DFT results

## interstitial O at the asymmetric 61.9° grain boundary (1 -5 5)/(-7 -1 1) (Σ17) in bcc Mo, site ranked 38 of 60 from the most stable by a learned potential, 0.71 solute atoms per nm²
LAK + Landauer transport results
remark: the same calculation in r2SCAN missed its lab check on pure metals' clean boundaries; may depend on the cell's size
added area-specific resistance vs. the undoped boundary: 0.041 fΩ m²
area-normalized resistance: 1.07 fΩ m²
mean electron reflection probability for incidence from the (1 -5 5) grain: 54.0 %
mean electron reflection probability for incidence from the (-7 -1 1) grain: 56.7 %
conductance per area from the Landauer formula: 0.5196 ×10¹⁵ S/m²